First-principles data

Crystal	Case	Method	Remark	Reaction energy (final less initial state) [eV]
SiO₂/Si₀.₅Ge₀.₅(001) interface with the Si₀.₅Ge₀.₅ strained to Si	Si dangling bond (backed by two Si and one Ge, a model of the Pb1 centre) near the interface, 1.0 Å into the Si0.5Ge0.5 from interface 1, total charge +1, reaction: Si-H + H on an anion → bare Si + H2	DFT (r2SCAN)	one path at one site in one model; the reactants have a lower arrangement; the products have a lower arrangement; a lower spin state wasn't relaxed; the same calculation in HSE06 missed its lab check	-0.20